hydroxylated (001) face of monoclinic-phase ZrO$_2$ bearing 7.5 bridging OH groups per square nanometer, N atom (in C8H24N4Ta; bonded to 2 C and Ta, and to Zr of the surface; one of 2 alike) of the adsorbed product of the step O-H* + Ta(NMe2)5 → O-Ta(NMe2)4* + HNMe2, coverage 0.93 per nm²
functional: PBEsol ΔSCF on r²SCAN+rVV10 geometries
remark: not checked against measurements; the product may have lower forms
core-level N 1s binding-energy shift (relative to N bonded to 2 C and Ta in gaseous Ta(NMe2)5, a mean over 5 such atoms): -0.28 eV

pre-reaction complex of the gas-phase protolysis ScCl$_3$ + CH$_3$C(O)OH → Sc(CH$_3$C(O)O)Cl$_2$ + HCl, singlet
functional: PBE0-D3(BJ)//ωB97X-D3(BJ)
remark: not checked against measurements
enthalpy at 298 K relative to the separated reactants: -165.6 kJ/mol

a Si dangling bond (backed by two Si and one Ge) near the interface of SiO2 on Si0.5Ge0.5(001) strained to Si, 0.8 Å into the Si0.5Ge0.5 from interface 2, total charge 0, reaction: Si• + HCl → Si-Cl + H
functional: r²SCAN
remark: one path at one site in one model; a route with other bond changes is lower; the released atom ends up bonded, not free; more than one step, with one saddle converged; not checked against measurements
forward barrier: 0.43 eV
reverse barrier: 1.42 eV

IrO$_2$ (P4$_2$/mnm, no. 136), carbon interstitial migration, at rest C takes a site of O and pushes that atom out
functional: r²SCAN
remark: not checked against measurements
migration barrier for diffusion along [001] (without zero-point energy): 1.74 eV
migration barrier for diffusion along [001] (with zero-point energy): 1.71 eV

shorted MIM capacitor with a wurtzite Zn$_{0.67}$Mg$_{0.33}$O(0001) dielectric and Rh(111) electrodes, 8 cation planes thick, ordered alloy with zigzag chains of the rarer cation, fcc Rh strained to fit the film, abrupt single-domain model
functional: HSE06 band edges on the r²SCAN+rVV10 line-up
remark: this method missed its lab check; a band edge is near the Fermi level in r2SCAN+rVV10, so carriers may spill into the film
electron barrier (interface that the polarization points away from): 0.66 eV
electron barrier (interface that the polarization points toward): 1.22 eV
hole barrier (interface that the polarization points away from): 2.79 eV
hole barrier (interface that the polarization points toward): 2.23 eV

RuAl (Pm-3m), V migration by the vacancy mechanism, on Al's site, paired with a vacancy of Al
functional: PBEsol on r²SCAN geometries
remark: the same calculation in r2SCAN missed its lab check; a lower, disordered structure isn't counted; a lower path may be missing; the vacancy wasn't relaxed in its final electronic state
activation energy of diffusion at a fixed vacancy concentration: 3.61 eV

gas-phase oxidative addition of HCl to Mo(C$_6$H$_6$)(CO)$_2$ to form MoH(C$_6$H$_6$)Cl(CO)$_2$
functional: ωB97X-D3(BJ)
remark: the path may end in a higher isomer of the product
Cl-H distance (broken bond, in the product): 3.87 Å
Cl-H Mayer bond order (broken bond, in the product): 0.00
Mo-Cl distance (new bond in the product): 2.46 Å
Mo-Cl Mayer bond order (new bond in the product): 0.91
Mo-H distance (new bond in the product): 1.69 Å
Mo-H Mayer bond order (new bond in the product): 0.80

4H-SiC, titanium-oxygen pair (Ti$_{Si}$–O$_{C}$), 4H polytype, charge +2, on the C site with 4 Si at 1.88 to 1.90 Å and the Si site with 4 C at 1.88 to 1.89 Å, atom: Ti with 3 C at 1.97 to 2.01 Å and 1 O at 2.05 Å, part of the defect
functional: HSE06 ΔSCF on r²SCAN geometries
remark: such values missed their lab check, which had only other elements
core-level Ti 2p binding-energy shift (relative to Ti on Si's site at charge 0): 1.52 eV

ZrSiO4 (I41/amd), P on Si's site next to Y on Zr's site, charge +1, spin 1/2, about Cs symmetry, nucleus: Zr with 8 O at 2.06 to 2.28 Å, 2.28 Å from the atom with the most spin
functional: r²SCAN on HSE06 geometries
remark: the isotropic part is numerically unsure by about 3 MHz; the isotropic part lacks core polarization; in a test radical the isotropic part was over 25% off the all-electron value
isotropic ⁹¹Zr hyperfine coupling a: 4.58 MHz

clean GaN(10$\bar{1}$0) surface, ordered monolayer of the amine C8H19N (R-NH2 → RNH2*, R = octyl)
functional: BEEF-vdW on rev-vdW-DF2 geometries
remark: this kind of calculation missed its lab check; at one density or more, protons moved, so the layer isn't quite the equation's product
packing density with the lowest energy per molecule (out of 2.43, 3.04 and 4.06): 3.04 molecules/nm²

(111) face of bare rhodium, ordered monolayer of the carboxylic acid C12H24O2 (R-COOH → RCOO* + ½ H2, R = undecyl), 4.6 molecules per nm², 2 per cell
functional: r²SCAN+rVV10 on rev-vdW-DF2 geometries
remark: this kind of calculation missed its lab check; such changes were mostly too negative
change in work function on coating: -1.48 eV

surface-bound Al(C$_2$H$_5$)$_2$Cl on aluminum-terminated Ni$_2$Al$_3$(10$\bar{1}$1)
functional: optB88-vdW//rev-vdW-DF2
remark: the same calculation in rev-vdW-DF2 missed its lab check on binding energies
harmonic free energy of adsorption at 10 Pa (200 °C): -0.66 eV
harmonic free energy of adsorption at 10 Pa (300 °C): -0.39 eV
harmonic free energy of adsorption at 10 Pa (400 °C): -0.13 eV